compound, symmetry, functional, remark, result
WSi2(110)/rhombohedral InSe(0001) interface, -, r²SCAN+rVV10 with HSE06 band edges, this method failed a lab check: a barrier's change between two metals on one substrate, electron barrier -0.0644 eV; hole barrier 1.19 eV
YF3(101) with a TaAs2(100) overlayer, -, r²SCAN+rVV10, this method failed a lab check: work of separation, work of separation 0.607 J/m²
CaGeN2(001) with a Ge(100) overlayer, -, r²SCAN+rVV10, -, shortest distance across 1.83 Å
Mg2Ge(111) on AgCu2PS4(110), -, r²SCAN+rVV10 with HSE06 band edges, -, valence offset (film less substrate) 1.72 eV; conduction offset (film less substrate) -0.354 eV
"β-Ga1.75In0.25O3/β-Ga1.5In0.5O3, pseudomorphic on β-Al0.75In0.5Ga0.75O3(010)", -, a dielectric-dependent hybrid + SOC, this method failed a lab check: barrier for holes, hole barrier from the first layer into the second -0.0644 eV
"LaScO3/Ba0.5Sr0.5Hf0.25Sn0.75O3, pseudomorphic on Ba0.5Sr0.5Hf0.25Sn0.75O3(001)", -, a dielectric-dependent hybrid + SOC, -, hole barrier from the first layer into the second 0.598 eV; calculated first layer's gap 6.11 eV; calculated second layer's gap 4.96 eV
Al0.0625Ga0.9375N/In0.125Al0.875N on GaN(0001), -, HSE06 + SOC, -, electron barrier from the first layer into the second 0.569 eV; calculated first layer's gap 3.35 eV; calculated second layer's gap 4.34 eV
MnGa(110)/CaO(100) interface, -, r²SCAN+rVV10 with HSE06 band edges, this method failed a lab check: a barrier's change between two metals on one substrate, electron barrier 3.08 eV; hole barrier 2.23 eV
"SrMg2Sb2(0001) on Bi2Se3(0001), fit 2", -, r²SCAN+rVV10 with HSE06 band edges, -, valence offset (film less substrate) 1.26 eV; conduction offset (film less substrate) 2.33 eV
P21/c Bi2O3(010) on P42/mnm SnO2(101), -, r²SCAN+rVV10, -, work of separation 1.08 J/m²; shortest distance across 1.97 Å; interface dipole -1.28 eV
Fm-3m Ag(111) on P-3m1 CaO2H2(0001), -, r²SCAN+rVV10 with HSE06 band edges, this method failed a lab check: a barrier's change between two metals on one substrate, electron barrier 3.60 eV; hole barrier 2.54 eV
"Al(100) with a TiGe2(111) overlayer, fit 3", -, r²SCAN+rVV10, -, work of separation 1.55 J/m²; shortest distance across 2.44 Å; contact potential 0.164 eV
MoPZr, P-62m, r2SCAN, -, volume 16.0 Å³/atom
Cu2O(110) on CdZnTe2(001) [zincblende (100)], -, r²SCAN+rVV10 with HSE06 band edges, -, valence offset (film less substrate) -0.0232 eV; conduction offset (film less substrate) 0.400 eV
P21/m Nb2Se3(10-1) on Fm-3m Xe(110), -, r²SCAN+rVV10, -, shortest distance across 3.79 Å; interface dipole 0.192 eV
"MoP(0001) with a Hf(0001) overlayer, fit 4", -, r²SCAN+rVV10, -, work of separation 5.36 J/m²; shortest distance across 2.57 Å; contact potential -1.20 eV
YF3(111) on LiC(101), -, r²SCAN+rVV10 with HSE06 band edges, -, valence offset (film less substrate) -3.41 eV; conduction offset (film less substrate) 2.26 eV
TiO2(112) [I41/amd] with a LuPd(100) overlayer, -, r²SCAN+rVV10, this method failed a lab check: work of separation, work of separation 2.60 J/m²
Cu2ZnSiS4(110) with a Pd20Te7(10-11) overlayer, -, r²SCAN+rVV10, this method failed a lab check: work of separation, work of separation 0.870 J/m²
ZnSe/Hg0.3125Mg0.6875S on GaAs(001), -, HSE06 + SOC, -, electron barrier from the first layer into the second -0.477 eV; hole barrier from the first layer into the second 0.753 eV; calculated first layer's gap 2.32 eV; calculated second layer's gap 2.59 eV
WSSe/TiNBr bilayer, -, r²SCAN+rVV10 with HSE06 band edges, "unreliable, as it has next to no gap", electron barrier from the lower sheet into the upper 1.69 eV
Yb(100)/BaMoO4(001) interface, -, r²SCAN+rVV10 with HSE06 band edges, this method failed a lab check: a barrier's change between two metals on one substrate, electron barrier 0.426 eV; hole barrier 5.10 eV
"C2/m Sr2Ru3O10(100) on Fm-3m Au(110), fit 3", -, r²SCAN+rVV10, -, work of separation 1.05 J/m²; shortest distance across 2.07 Å; contact potential -0.957 eV
CdSnP2(110) with a Pt(111) overlayer, -, r²SCAN+rVV10, this method failed a lab check: work of separation, work of separation 2.69 J/m²
Ca3PN(100) with a CaO(100) overlayer, -, r²SCAN+rVV10, -, work of separation 0.841 J/m²; shortest distance across 2.32 Å; interface dipole -0.644 eV
Sn(100)/single-layer WSSe (S side down) contact, -, r²SCAN+rVV10, -, unrelaxed work of separation 0.380 J/m²; spacing 3.40 Å; work function of the contact 4.21 eV; change of vacuum level on adding the sheet -0.434 eV
"Ag0.5K0.5NbO3/SrSn0.25Hf0.75O3, pseudomorphic on PrScO3(001)", -, a dielectric-dependent hybrid + SOC, -, hole barrier from the first layer into the second 0.919 eV; calculated first layer's gap 2.70 eV; calculated second layer's gap 6.78 eV
"Fm-3m ZrN(100) on Pm-3m TmIn3(100), fit 2", -, r²SCAN+rVV10, -, work of separation 1.53 J/m²; shortest distance across 2.90 Å; contact potential -2.15 eV
KPrTe2(0001) with a CrB(111) overlayer, -, r²SCAN+rVV10, this method failed a lab check: work of separation, work of separation 0.404 J/m²
BeSiN2(010) on cubic HfO2(110), -, r²SCAN+rVV10 with HSE06 band edges, -, valence offset (film less substrate) 1.18 eV; conduction offset (film less substrate) 2.25 eV
double perovskite Ca2INaO6, -, DD-r²SCANH with spin-orbit coupling, -, calculated band gap 6.76 eV
"Cmcm ScSi(111) on Fm-3m CaF2(110), fit 4", -, r²SCAN+rVV10 with HSE06 band edges, this method failed a lab check: a barrier's change between two metals on one substrate, electron barrier 2.67 eV; hole barrier 6.82 eV